First-principles data

Compound; Space group; System; Method; Remark; Result
Cu1 Pt2(010) slab; #63; 11.5 Å thin film; rev-vdW-DF2; -; N(E) within ~0.2 eV of EF 1.458 states/eV per atom
Co2 Pt1; -; (001) thin film, ~11 Å thick; PBEsol; -; "N(E) within ~0.2 eV of EF 1.262 states/eV per atom; maximum local spin moment 1.986 Bohr magnetons"
Cu1 La1 Ru1 Y1; -; (110) thin film, ~7 Å thick, outermost Cu replaced by Au; vdW-DF; -; N(E) within ~0.2 eV of EF 0.627 states/eV per atom
Ni1 P1 Rh1(10-10) slab; #189; 10.2 Å thin film; PBEsol; -; N(E) within ~0.2 eV of EF 0.664 states/eV per atom
Ba4 Sr1 Zn5(101) slab; #123; 11.6 Å thin film; LDA; doubtful; N(E) within ~0.2 eV of EF 0.763 states/eV per atom
Al1 Mg2 Pd4 Y1(11-20) slab; #166; 4.5 Å thin film; r²SCAN+D3(BJ); -; N(E) within ~0.2 eV of EF 0.511 states/eV per atom
Co1 Nb4 Ru5; #12; -; r2SCAN; -; N(E) within ~0.2 eV of EF 0.535 states/eV per atom
Ag1 Au2 Cu2 Pd2(001) slab; #12; 11.8 Å thin film; optB88-vdW; -; N(E) within ~0.2 eV of EF 0.317 states/eV per atom
Ag5 Pt7(100) slab; #10; 17.8 Å thin film; BLYP; -; N(E) within ~0.2 eV of EF 0.906 states/eV per atom
Ba2Au2Sn; Immm; -; BEEF-vdW; -; N(E) within ~0.2 eV of EF 0.333 states/eV per atom
Ag1 Cu3 Ni1(11-20) slab; #160; 5.2 Å thin film; PBEsol; -; "N(E) within ~0.2 eV of EF 0.742 states/eV per atom; spin polarisation in the vicinity of the Fermi level -38.61 %; maximum local spin moment 0.500 Bohr magnetons"
Al1 Au2 Ca1 Ga1; #129; -; HSE06; -; N(E) within ~0.2 eV of EF 0.356 states/eV per atom
Pd2Au3Sn2; C2/m; -; HSE06; -; N(E) within ~0.2 eV of EF 0.233 states/eV per atom
Hf2 Ni1 Zr1(100) slab; #62; 8.8 Å thin film; r2SCAN; -; N(E) within ~0.2 eV of EF 0.971 states/eV per atom
Ge2 Ir2 U1(100) slab; #129; 4.1 Å thin film; LDA; not the ground state; "N(E) within ~0.2 eV of EF 1.602 states/eV per atom; spin polarisation in the vicinity of the Fermi level 62.50 %"
Al2 Co2 Ni3(100) slab; #12; 11.2 Å thin film; AM05; -; "N(E) within ~0.2 eV of EF 1.093 states/eV per atom; spin polarisation in the vicinity of the Fermi level -45.29 %; maximum local spin moment 1.496 Bohr magnetons"
Np1 Pt1; #63; -; rMS-RPBEl; -; "N(E) within ~0.2 eV of EF 3.702 states/eV per atom; mean Fermi velocity ⟨vF⟩ 1.058 10⁵ m/s; spin polarisation in the vicinity of the Fermi level 84.52 %; maximum local spin moment 3.690 Bohr magnetons"
Au1 Ni1; -; (001) thin film, ~14 Å thick, outermost Au replaced by Ag; HSE06; -; "N(E) within ~0.2 eV of EF 0.231 states/eV per atom; spin polarisation in the vicinity of the Fermi level 2.59 %; maximum local spin moment 0.848 Bohr magnetons"
In1 Sc1 Zr1; -; (100) thin film, ~8 Å thick, outermost In replaced by Ga; HISS+SOC; -; N(E) within ~0.2 eV of EF 0.740 states/eV per atom
Al3 Mn2 Ni1(110) slab; #123; 7.8 Å thin film; r2SCAN; -; "N(E) within ~0.2 eV of EF 0.507 states/eV per atom; spin polarisation in the vicinity of the Fermi level -42.74 %; maximum local spin moment 3.844 Bohr magnetons"
Hf1 Pd1 Rh1 Sn1; #216; -; LDA; -; "N(E) within ~0.2 eV of EF 0.589 states/eV per atom; mean Fermi velocity ⟨vF⟩ 3.859 10⁵ m/s"
In2 N1 Ti2(10-11) slab; #166; 5.4 Å thin film; LDA; -; N(E) within ~0.2 eV of EF 0.952 states/eV per atom
Ag5 Zr3; -; (110) thin film, ~7 Å thick; PBEsol; -; N(E) within ~0.2 eV of EF 0.788 states/eV per atom
Co4 Rh3; #166; -; r2SCAN; -; "N(E) within ~0.2 eV of EF 1.005 states/eV per atom; spin polarisation in the vicinity of the Fermi level -63.80 %; maximum local spin moment 2.156 Bohr magnetons"